First-principles data

HSE06 gives Cs₃Ag₂InF₉ (No. 164) a theoretical VBM–CBM gap of 0.0 eV.

HSE06 gives TlGaMo₂O₈ (No. 164) a theoretical VBM–CBM gap of 5.3 eV.

HSE06 predicts that C₁₁H₈Br₂N₄ (No. 9) has a theoretical VBM–CBM gap of 2.7 eV.

HSE06 predicts that Ag₅PS₄Br₂ (No. 38) has a theoretical VBM–CBM gap of 2.4 eV.

r2SCAN gives Y₃Fe₂CoNi₆ (No. 166) a theoretical VBM–CBM gap of 0.0 eV.

HSE06 predicts that NaGaSeS (No. 24) has a theoretical VBM–CBM gap of 3.3 eV.

HSE06 gives rock-salt ZrC (No. 225) a theoretical VBM–CBM gap of 0.0 eV.

r2SCAN predicts that Cu₂PdGe (No. 69) has a theoretical VBM–CBM gap of 0.0 eV.

HSE06 predicts that Y₅BiP₆ (No. 12) has a theoretical VBM–CBM gap of 0.3 eV.

HSE06 gives NiNb₄Se₈ (No. 194) a theoretical VBM–CBM gap of 0.2 eV.

HSE06 gives CsAgTe₂ (No. 12) a theoretical VBM–CBM gap of 0.8 eV.

HSE06 predicts that Cs₂Hg₂UTe₄ (No. 10) has a theoretical VBM–CBM gap of 1.3 eV.

HSE06 gives Cr₂PSe₆ (No. 162) a theoretical VBM–CBM gap of 0.0 eV.

HSE06 predicts that GdPaTe₄ (No. 44) has a theoretical VBM–CBM gap of 0.0 eV.

r2SCAN predicts that CeO(SeO4) (C2/c) has a theoretical VBM–CBM gap of 2.0 eV.

r2SCAN gives Na3Ag3CuF8 (C2/m) a theoretical VBM–CBM gap of 1.4 eV.